LaY₂Fe₂Ni₇ in #5 was studied in r²SCAN, where its mass density equals 7.744 g cm⁻³, its mean NN distance equals 2.552 Å, its a equals 8.900 Å, its unit-cell parameter b equals 4.923 Å, its unit-cell parameter c equals 8.750 Å and its interaxial angle β in the conventional cell equals 110.1 degrees. Within HSE, KMgSbBr₄Cl₂ in #5 is found to have a mass density of 3.144 g cm⁻³, a mean NN distance of 2.685 Å, an a of 6.919 Å, a unit-cell parameter b of 12.21 Å, a unit-cell parameter c of 7.209 Å and an interaxial angle β in the conventional cell of 93.28 degrees. Ta₃Sn in #223 was studied in r²SCAN, where its mass density equals 14.76 g cm⁻³, its mean NN distance equals 2.728 Å, its a equals 5.300 Å and its mean separation ⟨d⟩ between tantalum and its 14 closest neighbors equals 3.080 Å. In experiments on it, a = 5.277 Å (A15, low state of order). Zr3Ta3NiGe2 in P-62m was studied in r²SCAN, where its mass density equals 10.51 g cm⁻³, its mean NN distance equals 2.684 Å, its a equals 7.324 Å, its unit-cell parameter c equals 3.470 Å, its mean separation ⟨d⟩ between zirconium and its 2 closest neighbors equals 2.543 Å and its mean separation ⟨d⟩ between tantalum and its 2 closest neighbors equals 2.809 Å.